WMo₂S₄Te₂ (Cm) by r2SCAN+D3(BJ) -> mean electron effective mass 0.63 electron masses
InGa3Al2N6 (Pmm2) by WC -> mean electron effective mass 0.19 electron masses
B₅N₄As (I-4) by DFT (LDA) (remark: doubtful) -> mean electron effective mass 0.34 electron masses
KHI2 (I4/mcm) by r2SCAN+D3(BJ) -> mean electron effective mass 0.75 electron masses
RbKPdCl₄ (Pmmm) by AM05 (remark: doubtful) -> mean electron effective mass 1.48 electron masses
ScZn₂SbSO₅ (P1) by AM05 -> mean electron effective mass 0.30 electron masses
BeZn3S4 (I-42m) by DFT (r2SCAN) -> mean electron effective mass 0.24 electron masses
Cs₄K₂Rb₂SeS₃ (Fmm2) by DFT (r2SCAN) -> mean electron effective mass 0.36 electron masses